Ca2VH6 (space group #225); DFT (r2SCAN); volume 10.8 Å³/atom
Ti3RuIr2 (space group #123); DFT (r2SCAN); resistivity times mean free path along worst axis 13.6 ×10⁻¹⁶ Ω m²
Y4Bi3As (space group #65); r2SCAN+rVV10; bulk modulus 65 GPa
Li5MnO4 (space group P-1); r2SCAN+U; energy of formation -2.08 eV/atom
Sr3GeAs4 (space group #62); r2SCAN+rVV10; nearest neighbours (Ge–As) 2.36 Å; nearest neighbours (Sr–As) 3.01 Å
AsTe (space group #139); r2SCAN+rVV10; field gradient Vzz (As) -6.88 ×10²¹ V/m²; field gradient's asymmetry (As) 0.00; quadrupole coupling size (As) 51.8 MHz; highest NQR line (As) 25.9 MHz; field gradient Vzz (Te) 5.26 ×10²¹ V/m²; field gradient's asymmetry (Te) 0.00
Tl4NpTe4 (space group C2/m); r2SCAN+rVV10; energy of formation -0.61 eV/atom
Ba2Rh3PdBi4 (space group #115); r2SCAN+rVV10; absorption of a small sphere in water (400 to 700 nm) 25 μm²/μm³; absorption of a small sphere in water (700 to 1350 nm) 7.9 μm²/μm³
Sc3Zr2 (space group #166); DFT (r2SCAN); resistivity times mean free path along worst axis 42.1 ×10⁻¹⁶ Ω m²
ScMnGa2 (space group #63); DFT (r2SCAN); width of hyperbolic range 0.00 eV; mean interband ε2 from 800 to 2500 nm 26
Pd3Au3Al2 (space group #189); DFT (r2SCAN); electrons per atom (filled shells, Pd 4d) 9.4; band centre from the Fermi level (filled shells, Pd 4d) -3.31 eV; electrons per atom (filled shells, Au 5d) 9.7; band centre from the Fermi level (filled shells, Au 5d) -4.46 eV; electrons per atom (filled shells, Al 3p) 2.2; band centre from the Fermi level (filled shells, Al 3p) -4.24 eV
CsScO2 (space group #122); DFT (r2SCAN); electrons per atom (filled shells, Cs 5p) 5.9; band centre from the valence band top (filled shells, Cs 5p) -7.35 eV; electrons per atom (filled shells, Sc 3d) 1.3; band centre from the valence band top (filled shells, Sc 3d) -1.48 eV; electrons per atom (filled shells, O 2p) 5.1; band centre from the valence band top (filled shells, O 2p) -1.14 eV